NaTaTe2 (sodium tantalum telluride) (P6_3/mmc, hexagonal) by DFT (r2SCAN) => formation energy per atom -0.63 eV atom⁻¹